Simulation summary

SevenNet-l3i5 (machine-learned potential) gives NaAgAlF6 (C2) (remark: doubtful) an atomic volume of 13.9 Å^3/atom. r2SCAN gives Li7AgO4 (P-43m) an atomic volume of 9.3 Å^3/atom. HSE06 predicts that CoNi3Mn2 (P3m1) (remark: doubtful) has an atomic volume of 13.5 Å^3/atom. LDA predicts that TaNbAgNi (P4mm) has an atomic volume of 15.2 Å^3/atom.